Computed values

| Crystal | Space group | System | Theory | Remark | Result |
|---|---|---|---|---|---|
| NaHoS2 | #166 | at 600 K | r²SCAN | - | wavenumber below which vibrational modes carry 50% of the heat current 67 cm^-1; wavenumber below which vibrational modes carry 90% of the heat current 124 cm^-1 |
| Hf3ZrS8 | #166 | - | HSE06+SOC | - | intrinsic carrier density at 900 K 6.1e+15 cm^-3 |
| ZnN2H4Te | P21 | - | r2SCAN+rVV10 | - | upper limit of the energy barrier to polarisation reversal 384 meV per atom; upper bound on the polar well depth 131 meV per atom; energy of the nonpolar reference structure relative to the polar phase 131 meV per atom |
| Rb2NaCoF6 | #71 | - | r2SCAN+U | - | rms vibrational amplitude of rubidium along a single axis at T = 298 K 0.120 Å; rms vibrational amplitude of sodium along a single axis at T = 298 K 0.104 Å; rms vibrational amplitude of cobalt along a single axis at T = 298 K 0.085 Å; rms vibrational amplitude of fluorine along a single axis at T = 298 K 0.126 Å |
| NiInCr4S8 | #216 | - | r²SCAN | - | shortest Ni–S distance 2.27 Å; shortest Cr–S distance 2.40 Å; shortest In–S distance 2.43 Å |
| CsAgBr2 | #63 | - | r2SCAN+rVV10 | - | specific heat at constant volume at 298 K 0.246 J g⁻¹ K⁻¹ |
| BaLaAuSeS2 | #63 | positive charge carriers (holes) | r2SCAN+SOC | - | 900 K Seebeck coefficient when doped to 1e+18 carriers per cubic centimeter 726 uV/K; 900 K Seebeck coefficient when doped to 1e+19 carriers per cubic centimeter 528 uV/K; 900 K Seebeck coefficient when doped to 1e+20 carriers per cubic centimeter 332 uV/K; 900 K Seebeck coefficient when doped to 1e+21 carriers per cubic centimeter 154 uV/K |
| Eu2MgSi2O7 | #113 | - | r²SCAN | may be too low, without LO-TO splitting | maximum phonon frequency 1046 cm^-1 |
| ZnIn2Te2Se2 | #5 | at 600 K | r2SCAN+rVV10 | - | 3rd-order/2nd-order force ratio in percent for thermal displacements with classical statistics 28; percentage contribution of four-phonon processes to the scattering of heat-carrying phonons 19; coherences' conductivity κ_C as a percentage of total lattice thermal conductivity 5 |
| Sc3AsTe3 | #176 | - | r2SCAN+rVV10 | - | mean force-constant self-term for Sc 105 N/m; mean force-constant self-term for As 104 N/m; mean force-constant self-term for Te 93 N/m |
| LiTl2CuSe4 | #82 | - | r2SCAN+rVV10 | - | √⟨u_c²⟩ of Se at 298 K 0.126 Å; u_rms,⊥c(Se, 298 K) 0.126 Å |
| L12 ScAl3 | #221 | positive charge carriers (holes) | HSE06+SOC | - | (PF/τ)_max (300 K) 0.036 ×10¹⁰ W/(m K² s); (PF/τ)_max (600 K) 0.24 ×10¹⁰ W/(m K² s); (PF/τ)_max (900 K) 0.44 ×10¹⁰ W/(m K² s) |